Computed values

- cesium cadmium tin selenide (Cs2CdSn3Se8) (P212121, #19), Cd_Sn, site 4a: 0.23 0.43 0.98: r2SCAN+rVV10 with HSE06 band edges (remark: further charges may be stable) (2+/0) thermodynamic transition level above the valence band edge 0.51 eV, (2+/0) thermodynamic transition level below the conduction band edge 1.50 eV, (0/1-) thermodynamic transition level above the valence band edge 1.16 eV, (0/1-) thermodynamic transition level below the conduction band edge 0.86 eV, (1-/2-) thermodynamic transition level above the valence band edge 1.30 eV, (1-/2-) thermodynamic transition level below the conduction band edge 0.72 eV
- Cu2AlSe2S(0 1 0) slab (Cc, #9), outermost layer CuSe, subsurface CuSe: r2SCAN work function φ 5.70 eV
- Zr-Rh compound Zr2Rh (I4/mcm, #140), (1 0 1) surface, outermost layer Zr, subsurface Rh: r2SCAN specific surface energy 1.82 J/m^2
- iridium phosphide (IrP2) (P21/c, #14), (0 1 0) surface, outermost layer P, subsurface Ir: r2SCAN outward relaxation of surface P atoms relative to the slab center 0.01 angstrom
- aluminum nitride (AlN) (P63mc, #186), interstitial iron (Fe_i) diffusion, wurtzite, q = +2: HSE06 (remark: At the highest saddle the closed shell isn't the lowest electronic state; If the spin changes on the way, to 4 unpaired electrons, the barrier in r2SCAN could be as low as 1.30 eV; In HSE06 the form with 4 unpaired electrons is 0.10 eV lower, and its own barrier is 1.11 eV; If the spin changes on the way, to 2 unpaired electrons, the barrier in r2SCAN in the smaller cell could be as low as 1.97 eV) migration barrier in the (0 0 1) plane 3.36 eV
- cubic Laves phase TbAl2(1 0 0) slab, outermost layer a half-occupied layer of Tb, subsurface 2 Al: r2SCAN work function φ 3.26 eV
- Al4SbAs3 (P-43m): r2SCAN+rVV10 energy above the ground-state hull 30 meV per atom, cohesive energy (E_coh) 3.85 eV per atom, D_calc 3.89 g/cc, formation energy per atom including spin-orbit coupling -0.485 eV per atom
- Nb2SiTe4 (P21/c, #14), N_Te, Wyckoff position 4e at (0.38, 0.52, 0.62): r2SCAN+rVV10 with HSE06 band edges (0/1-) thermodynamic transition level above the valence band edge 0.24 eV, (0/1-) thermodynamic transition level below the conduction band edge 0.14 eV
- Sc-Hf-Co compound Sc3HfCo4 (Pmmm, #47), (0 1 1) surface, outermost layer a half-occupied layer of ScCo, subsurface ScCo and HfCo: r2SCAN specific surface energy 2.26 J/m^2
- Cr3GaN (P-4m2), (001) surface, ending in Cr over N and, on the other side, ending in CrGa over Cr: r2SCAN averaged surface energy E_surf 1.56 J/m^2, mean tensile surface stress τ (in-plane average) 2.4 N/m
- calcium palladium oxide (Ca2PdO4) (Pbam, #55), Y_Ca: r2SCAN with HSE06 band edges (remark: further charges may be stable) unpaired electron count at charge +1 0.00, unpaired electron count at charge 0 1
- zinc-blende GaAs (F-43m, #216), V_As: r2SCAN with HSE06 band edges unpaired electron count at charge +1 0.00, unpaired electron count at charge 0 1, unpaired electron count at charge -1 0.00, unpaired electron count at charge -3 0.00
- yavapaiite-type BaGe(PO4)2(0 0 1) slab, outermost layer a half-occupied layer of Ba, subsurface O: r2SCAN outward relaxation of surface Ba atoms relative to the slab center -0.34 angstrom
- kagome Fe3Sn2 (R-3m, #166), V_Sn^{×}, Wyckoff position 6c at (0, 0, 0.33), Sn-rich limit: r2SCAN energy of formation 1.98 eV
- 2H-CuScO2, Mg_Sc, at the allowed chemical potentials that minimize its formation energy: r2SCAN with HSE06 band edges (remark: further charges may be stable) formation energy with the Fermi level at midgap -0.66 eV
- alumotantite (AlTaO4), Al_i: r2SCAN with HSE06 band edges (remark: further charges may be stable) (3+/2+) thermodynamic transition level above the valence band edge 4.19 eV, (3+/2+) thermodynamic transition level below the conduction band edge 0.76 eV